Simulation summary

MgCu7S5Se3 (space group P3m1), (0001) in-plane biaxial strain of +1.5%, no out-of-plane cell relaxation
functional: GGA-PBEsol
computed VBM–CBM gap: 0.00 eV

MnSnS3 (space group P21/m), (010)-layered antiferromagnetic order
functional: r²SCAN-L
magnetic moment: 0.00 Bohr magnetons per atom

Lu2OS2 (space group P21/c)
functional: r²SCAN
shortest Lu–neighbor distance in the first coordination shell: 2.203 Å
maximum first-shell bond length around lutetium: 2.244 Å

K2NaUBr6 (space group Fm-3m)
functional: SevenNet-0 (machine-learned potential)
V/N: 38.6 Å^3/atom

Cd4SnSe5 (space group I-4)
functional: HSE
computed VBM–CBM gap: 1.88 eV

Sc6In2CN (space group P4/mmm)
functional: MS1
ΔH_f: -0.97 eV atom⁻¹

cubic perovskite sodium niobate
functional: GW (G0W0@PBE)
computed VBM–CBM gap: 2.84 eV
experiment: optical gap = 3.29 eV (cubic, powder, polymerised gel synthesis, UV-visible absorption)

LaGaO3 (lanthanum gallate) (space group Imma)
functional: HSE12
computed smallest direct gap: 5.880 eV
experiment: LaGaO3 (orthorhombic perovskite, Pnma): band gap = 4.4 eV